First-principles data

## B1 InSe
r2SCAN+rVV10 results
G: 15 GPa
modulus of elasticity in tension: 42 GPa

## Pb3O4 [Pbam]
DFT-r2SCAN results
G: 24 GPa
modulus of elasticity in tension: 61 GPa

## Sr2Ni9Zn [Cmmm]
DFT-r2SCAN results
G: 55 GPa
modulus of elasticity in tension: 144 GPa

## ScNiSn [Pnma]
DFT-r2SCAN results
G: 44 GPa
modulus of elasticity in tension: 115 GPa

## double perovskite LiLa2RuO6
DFT-r2SCAN results
G: 59 GPa
modulus of elasticity in tension: 150 GPa

## ZnMnSi2O6 [P21/c]
r2SCAN+U results
G: 52 GPa
modulus of elasticity in tension: 132 GPa

## Heusler Co2NbAl
r2SCAN+rVV10 results
G: 113 GPa
modulus of elasticity in tension: 287 GPa

## La2ZnGe3 [Imm2]
DFT-r2SCAN results
G: 46 GPa
modulus of elasticity in tension: 114 GPa